DFT results

DFT (r2SCAN) gives SrAl2Si2O8 (C2/c) a square root of the a-axis mean-square displacement of Sr at 298 K of 0.110 angstrom, an rms displacement of Sr along the b axis at 298 K of 0.128 angstrom, an rms displacement of Sr along c at 298 K of 0.089 angstrom, a square root of the a-axis mean-square displacement of Al at 298 K of 0.077 angstrom, an rms displacement of Al along the b axis at 298 K of 0.084 angstrom and an rms displacement of Al along c at 298 K of 0.079 angstrom.

DFT (r2SCAN) predicts that tetragonal TiHfBa<sub>2</sub>O<sub>6</sub> (P4mm) has an rms displacement of O along c at 298 K of 0.085 angstrom and a u<sub>rms</sub>,⊥c(O, 298 K) of 0.081 angstrom.

r²SCAN+U+rVV10 predicts that tetragonal VFr<sub>2</sub>Cl<sub>6</sub> (I4/mmm) has an rms displacement of Fr along c at 298 K of 0.155 angstrom, a u<sub>rms</sub>,⊥c(Fr, 298 K) of 0.156 angstrom, an rms displacement of V along c at 298 K of 0.138 angstrom, a u<sub>rms</sub>,⊥c(V, 298 K) of 0.142 angstrom, an rms displacement of Cl along c at 298 K of 0.156 angstrom and a u<sub>rms</sub>,⊥c(Cl, 298 K) of 0.158 angstrom.

DFT (r2SCAN) gives tetragonal Ag<sub>2</sub>Y (I4/mmm) an rms displacement of Y along c at 298 K of 0.088 angstrom, a u<sub>rms</sub>,⊥c(Y, 298 K) of 0.089 angstrom, an rms displacement of Ag along c at 298 K of 0.096 angstrom and a u<sub>rms</sub>,⊥c(Ag, 298 K) of 0.115 angstrom.

r²SCAN+U gives HoFeO3 (Pnma) a square root of the a-axis mean-square displacement of O at 298 K of 0.072 angstrom, an rms displacement of O along the b axis at 298 K of 0.078 angstrom and an rms displacement of O along c at 298 K of 0.074 angstrom.

r²SCAN+U predicts that triclinic iron(II) dithionate (P-1) has a square root of the a-axis mean-square displacement of O at 298 K of 0.132 angstrom, an rms displacement of O along the b axis at 298 K of 0.128 angstrom and an rms displacement of O along c at 298 K of 0.131 angstrom.

r²SCAN+U predicts that CrTiWO6 (P42nm) has an rms displacement of Cr along c at 298 K of 0.051 angstrom, a u<sub>rms</sub>,⊥c(Cr, 298 K) of 0.055 angstrom, an rms displacement of Ti along c at 298 K of 0.066 angstrom, a u<sub>rms</sub>,⊥c(Ti, 298 K) of 0.069 angstrom, an rms displacement of W along c at 298 K of 0.052 angstrom and a u<sub>rms</sub>,⊥c(W, 298 K) of 0.056 angstrom.

DFT (r2SCAN) predicts that Ag4SnP10 (R3m) has an rms displacement of Ag along c at 298 K of 0.102 angstrom, a u<sub>rms</sub>,⊥c(Ag, 298 K) of 0.113 angstrom, an rms displacement of Sn along c at 298 K of 0.095 angstrom, a u<sub>rms</sub>,⊥c(Sn, 298 K) of 0.096 angstrom, an rms displacement of P along c at 298 K of 0.088 angstrom and a u<sub>rms</sub>,⊥c(P, 298 K) of 0.088 angstrom.